Computed values

Q: What does r2SCAN+rVV10 give for the reaction O-H* + HfCl4 → O-HfCl3* + HCl at a full inhibitor layer of butanal (bound by butanal + H* → C4H9O*; 3.0 per nm²), less one molecule per cell, on hydroxylated m-ZrO2(-111) with 4.5 × 10¹⁴ bridging OH/cm² (simulation cell cross-section 1.33 nm²) (remark: not checked against measurements)?
A: The energy of the separated products relative to the separated reactants is -1.49 eV.

Q: What does r2SCAN+rVV10 give for the reaction S(g) → S(surface) on molybdenum (110) surface, bare before adsorption, with 14.3 × 10¹⁴ S atoms/cm² adsorbed (0.84 nm^2 surface supercell) (remark: this method missed its lab check; a rebuilt layer, which a real surface needn't reach)?
A: The mean ΔE_rxn from zero up to this coverage is -5.09 eV.

Task: estimate the LAK on r2SCAN geometries result for an O atom (of a hydroxyl; neighbours Zn at 2.00 Å (which has 5 O), Ga at 2.05 Å (6 O), In at 2.25 Å (6 O); H at 0.975 Å; 0.97 Å from the defect) at interstitial H (charge -1; as a hydroxyl; nearest metals Zn at 2.5 Å, Ga at 2.8 Å, In at 2.9 Å, Zn at 3.0 Å and Ga at 3.1 Å) in amorphous InGaZnO4 generated with a cooling rate of 270 K/ps (remark: such values missed their lab check; a learned potential made the glass; metals trap two of the electrons, and in HSE06 such forms are almost never as stable as charge +1; includes a lasting rearrangement of the glass).
Answer: nuclear quadrupole coupling constant C_Q of ¹⁷O -6.80 MHz and quadrupolar asymmetry parameter ηQ 0.13

Q: What does HSE06-D3(BJ)//r2SCAN+rVV10 give for the reaction O-H* + WCl5 → O-WCl4* + HCl on Cu2O(100) with 5.6 bridging OH/nm² (model of native copper oxide) (simulation cell cross-section 1.43 nm²) (remark: not checked against measurements)?
A: The reaction energy from the separated reactants to the adsorbed products is -2.08 eV, the energy of the separated products relative to the separated reactants is -1.82 eV and the ΔE_des (gaseous product) is 0.26 eV.